DFT results

- Au2BaSiS4 [I222]: r²SCAN and r²SCAN+rVV10 highest polar longitudinal optical phonon frequency 520 cm^-1
- EuHCl [P4/nmm]: r²SCAN and HSE06 highest polar longitudinal optical phonon frequency 1050 cm^-1
- TiS2 [R-3m]: r²SCAN and r²SCAN+rVV10 highest polar longitudinal optical phonon frequency 396 cm^-1
- orthorhombic CaBr2: r²SCAN and r²SCAN+rVV10 highest polar longitudinal optical phonon frequency 262 cm^-1
- GaSrSbO5 [C2/c]: DFT-r2SCAN highest polar longitudinal optical phonon frequency 826 cm^-1
- In2Ba3O5F2 [I4/mmm]: DFT-r2SCAN highest polar longitudinal optical phonon frequency 705 cm^-1
- Ag2GeS3 [Cmc21]: DFT-r2SCAN highest polar longitudinal optical phonon frequency 438 cm^-1
- AlIn2FeO6 [R3]: r²SCAN+U and HSE06 highest polar longitudinal optical phonon frequency 701 cm^-1
- Cr3Mg2YS8 [R-3m]: r²SCAN and HSE06 highest polar longitudinal optical phonon frequency 405 cm^-1
- wurtzite-stannite CdLi2GeS4: DFT-r2SCAN highest polar longitudinal optical phonon frequency 438 cm^-1
- MnSeO3 [P21/c]: r²SCAN+U and HSE06 highest polar longitudinal optical phonon frequency 851 cm^-1
- CsNbP2O8 [C2/m]: DFT-r2SCAN highest polar longitudinal optical phonon frequency 1282 cm^-1
- NiZnMg14O16 [P4/mmm]: r²SCAN+U and HSE06 highest polar longitudinal optical phonon frequency 707 cm^-1
- SnMnCs2Te4 [Fddd]: r²SCAN+rVV10 and PBEsol+U highest polar longitudinal optical phonon frequency 209 cm^-1
- RbCdCl3 [Pnma]: r²SCAN and r²SCAN+rVV10 highest polar longitudinal optical phonon frequency 258 cm^-1
- Sc2S3 [C2/m]: DFT-r2SCAN highest polar longitudinal optical phonon frequency 397 cm^-1